Calculated properties

non-crystalline HfO2 with 6.7 surface OH groups per square nanometer, reaction Ru(tmm)(CO)3 → Ru(tmm)(CO)2* + CO (Ru(tmm)(CO)3 = tricarbonyl(trimethylenemethane)ruthenium), 1.19 nm² supercell by r2SCAN+rVV10 (remark: one patch of a glass that a learned potential made) -> r(Ru–O) for the bond formed, product structure 2.25 Å